Simulation summary

A neutral Ru vacancy (next to 4 Al and 4 Ta) in TiTa2Ru6Al3 (space group P-3m1) (36-atom cell) was studied in DFT-PBEsol, where its DOS within ~0.4 eV of E_F equals 0.495 states/eV per atom.

A neutral Va_Te center (site 4 of 5) in Zn₆SeTe₅ (space group Pm) (vs. pure elements, 24 atoms/cell) was studied in PET-OMAD-S (machine-learned potential), where its formation energy equals 3.22 eV.

Within DFT-PBEsol, a Mg_In center in Sn₂InNi₃ (space group P6/mmm) (substitution level 1/6) is found to have a substitution energy E_sub of 0.00 eV.

Within PET-OMat-S (machine-learned potential), In₂CuAgS₄ (space group I4̄2m) is found to have a polycrystalline shear modulus in the Voigt-Reuss-Hill approximation of 19.16 GPa, an E_VRH of 51.88 GPa, a C11 of 74.41 GPa, a C12 of 54.29 GPa, a C13 of 50.40 GPa and a C33 of 72.94 GPa.